First-principles data

reaction Ti(N(CH3)2)4(g) + 4 SiH2I2(g) → TiSi2(s) + 2 SiI4(g) + 2 HN(CH3)2(g) + 2 CH3NCH2(g) + 4 H2(g)
functional: optB88-vdW//rev-vdW-DF2
remark: this method missed its lab check, putting depositions too far uphill
ΔE_elec of reaction: 2.69 eV
Gibbs free energy of reaction at 200 °C and 1 bar partial pressure of each gas: -0.28 eV
Gibbs free energy of reaction at 300 °C and 1 bar partial pressure of each gas: -0.85 eV
Gibbs free energy of reaction at 400 °C and 1 bar partial pressure of each gas: -1.41 eV

amorphous Ga-Zn mixed oxide with a molar Ga-to-Zn ratio of 2:1, Zn atom (bonded to 5 O; to 4 O without the defect; 2.36 Å from the defect) at interstitial H (charge +1; as a hydroxyl; nearest metals Zn at 2.4 Å, Ga at 2.4 Å, Ga at 2.5 Å, Zn at 2.6 Å and Ga at 2.7 Å)
functional: HSE06 on r2SCAN geometries
remark: such values missed their lab check; a learned potential made the glass
⁶⁷Zn NMR quadrupolar coupling parameter C_Q: -14.9 MHz

monoclinic HfO2 (space group P21/c), Ba on Hf's site next to W on Hf's site, charge +1, spin 1/2, about C1 symmetry, nucleus: O with 1 O at 2.03 Å and 4 Hf at 2.15 to 2.79 Å, with the most spin
functional: DFT-HSE06
remark: a lower, rearranged state exists
isotropic hyperfine parameter a for ¹⁷O: -80.2 MHz
anisotropic part b of the ¹⁷O hyperfine interaction (A∥ = a_iso + 2b): -90.0 MHz
¹⁷O quadrupole coupling constant: -7.56 MHz
electric field gradient asymmetry parameter: 0.11
local spin population from Voronoi analysis: 0.545 electrons
s contribution to the site's PAW-sphere spin magnetisation: 0.013 electrons

wurtzite ZnO, Te substitutional on O, charge +1, spin 1/2, about C1 symmetry, nucleus: Zn with 3 O at 1.94 to 1.95 Å and 1 Te at 2.64 Å, 2.64 Å from the atom with the most spin
functional: DFT-HSE06
⁶⁷Zn electric quadrupole coupling e²qQ/h: 37.0 MHz
electric field gradient asymmetry parameter: 0.15
local spin population from Voronoi analysis: 0.063 electrons
s contribution to the site's PAW-sphere spin magnetisation: -0.008 electrons
p-projected spin magnetization within the atom's PAW sphere: 0.006 electrons
integrated d spin density inside the atomic PAW sphere: 0.033 electrons

(2×1)-reconstructed bare diamond(100) surface with unbuckled dimers, B atom (in BCl2; bonded to 2 Cl, and to C of the surface) of reacted BCl3 (split into BCl2 (on C) and Cl (on C)), at a coverage of 0.99/nm²
functional: r2SCAN ΔSCF on r2SCAN+rVV10 geometries
remark: not checked against measurements; other products may be lower; less sure, as electrons probably drifted into a level that the hole pulls down
ΔBE(B 1s) vs. gas-phase BCl3 (reference B bonded to 3 Cl): -2.63 eV
core-hole screening part of the B 1s CLS relative to B coordinated to 3 Cl in an isolated BCl3 molecule: -2.06 eV

zinc-blende GaAs, O–B defect pair (O_As–B_Ga), charge -1, Cs symmetry, local vibrational mode: the 2nd highest of 4
functional: RPBE at r2SCAN's lattice
ω_harm (64-site cell, 1 k-point): 550 cm⁻¹

cyclo[C(CH2CH3)(SiI)CHCHCHCH] on Ni/Si-terminated NiSi(010) (b < a < c)
functional: rev-vdW-DF2
remark: some starts fell apart, so it may be short-lived
nearest-neighbour Si_ads–Ni_surf distance: 2.30 Å
nearest-neighbor distance from adsorbate Si to surface Si: 2.31 Å
nearest-neighbour I_ads–Si_surf distance: 2.89 Å
nearest-neighbour C_ads–Ni_surf distance: 2.19 Å
nearest-neighbour C_ads–Si_surf distance: 1.93 Å
max. C-C bond length (adsorbate): 1.56 Å

amorphous In-Ga mixed oxide with a molar In-to-Ga ratio of 1:5, O atom (bonded to 3 Ga; 2.90 Å from the defect) at an O vacancy holding one H (charge +1; as H on metal; the missing O was bonded to 1 In and 2 Ga; nearest metals Ga at 1.6 Å, Ga at 2.0 Å, In at 2.5 Å, Ga at 3.3 Å and Ga at 3.6 Å)
functional: HSE06 on r2SCAN geometries
remark: such values missed their lab check; a learned potential made the glass
nuclear quadrupole coupling constant C_Q of ¹⁷O: 5.93 MHz